Calculated properties

crystal	symmetry	case	functional	remark	result
K₂Pt	Fm3̄m, No. 225	-	PBEsol	doubtful	mean atomic volume 35.0 Å³/atom
ordered Mo₀.₅W₀.₅Si₂	Cmmm, No. 65	-	PET-OMat-S (machine-learned potential)	-	bulk modulus 209 GPa
Lu	P6₃/mmc, No. 194	at p = 2 GPa	PBEsol	doubtful	avg. Fermi velocity v_F 3.207 10⁵ m/s
ReTa	P4/nmm, No. 129	-	PBEsol	-	density of states within about 0.2 eV of the Fermi energy 0.647 states/eV per atom; avg. Fermi velocity v_F 3.907 10⁵ m/s; directionally averaged bare plasma frequency 5.114 eV; ħω_p,ab 5.452 eV; intraband plasma frequency ω_p (E ∥ c) 4.362 eV; bulk resistivity × MFP, directional mean 10.32 10⁻¹⁶ Ω m²